DFT results

TiSi<sub>2</sub>(001) (C54, bare) vs. HfO<sub>2</sub> (amorphous, 6.7 OH/nm²), initial uptake of tetrakis(dimethylamido)hafnium after the inhibitor 3-hexyne (100 Pa; a full layer wherever it stays), precursor at 10 Pa by transition-state theory on rev-vdW-DF2//r2SCAN+rVV10 (no better than guessing on published processes) (remark: this method missed its lab check on sticking probabilities; first steps on ideal surfaces, not a film's selectivity; one patch of a glass that a learned potential made; the slab has a lower form; this approach missed its lab check on selectivity; uptake on TiSi2(001) is rough) → log10 of the uptake rate on TiSi2(001) over that on HfO2 (150 °C) -24.6, log10 of the uptake rate on TiSi2(001) over that on HfO2 (250 °C) -22.0, log10 of the uptake rate on TiSi2(001) over that on HfO2 (350 °C) -20.1